Computed values

formula	symmetry	system	theory	remark	result
alpha-Al2O3	R-3c	C on Al's site next to C on Al's site, charge +2, atom: Al with 6 O at 1.79 to 2.26 Å, 3.1 Å from the defect	HSE06 ΔSCF on r2SCAN geometries	such values missed their lab check, which had only other elements	Al 2p core-level shift relative to the perfect crystal 0.80 eV
2H-AlN	-	pair made of substitutional Si on the Al site and interstitial N, charge 0, atom: Al with 5 N at 1.91 to 2.05 Å, 2.0 Å from the defect	HSE06 ΔSCF on r2SCAN geometries	such values missed their lab check, which had only other elements	Al 2p core-level shift relative to the perfect crystal 0.17 eV
Al2O3 on Al0.25Ga0.75N(0001)	-	Al atom (bonded to 4 O at 1.78 to 1.88 Å; 2.0 Å from the defect's centre; 4.9 Å into the amorphous Al2O3 from the interface at the Ga face (0001) of Al0.25Ga0.75N) at an O vacancy (charge 0; 3.9 Å into the amorphous Al2O3 from the interface at the N face (000-1) of Al0.25Ga0.75N) in a stack	HSE06 ΔSCF	atoms' shifts narrowly missed their lab check; one small model of the interface; the glass has partly ordered; the frozen core made Al's shifts 12% off in test molecules; includes this model's interface dipole	ΔBE(Al 2p) vs. the interior average of defect-free Al0.25Ga0.75N 0.64 eV
all-amorphous Al2O3-on-SiO2 stack	-	Al atom (bonded to 4 O at 1.70 to 1.93 Å; 2.6 Å from the defect's centre; 3.0 Å into the amorphous Al2O3 from the interface) at an O vacancy (charge +2; 0.6 Å into the amorphous Al2O3 from the interface) in a stack	PBEsol ΔSCF on HSE06 geometries	atoms' shifts narrowly missed their lab check; one small model of the interface; the frozen core made Al's shifts 12% off in test molecules	change in the same atom's Al 2p binding energy on introducing the defect 1.96 eV; initial-state part of the defect-induced Al 2p BE shift (same atom, with vs. without the defect) 2.00 eV; contribution of final-state screening to the aluminum 2p XPS shift compared with the same atom without the defect -0.04 eV